Calculated properties

HSE06 gives SrBa₃NaSiS₄ in I-4, No. 82 a computed VBM–CBM gap of 2.1 eV.
r2SCAN gives neutral Vac(O) in VSbO₅ in P4₁2₁2, No. 92 a total magnetic moment change ΔM upon vacancy formation of 0.00 Bohr magnetons.
r2SCAN predicts that the (010) surface of HfIn in Cmcm has a surface energy σ of 1.1 J/m².
r2SCAN gives Ir₅Al₈ intermetallic in Pm-3m, No. 221 a crystal density of 9.59 g/cc, a signed distance to the hull of all other phases (positive above) of 62 meV atom⁻¹, an energy of cohesion of 5.82 eV/atom and a Fermi-level density of states of 0.37 per eV per atom.